First-principles data

crystal, space group, functional, density of states within about 0.2 eV of the Fermi energy [states/eV per atom], isotropic shear modulus μ (Hill approximation) [GPa], E_VRH [GPa], C11 [GPa], C12 [GPa], C44 [GPa]
NiAu7, Fm-3m, DFT-PBEsol, 0.405, 25.57, 73.23, 196.5, 170.7, 40.31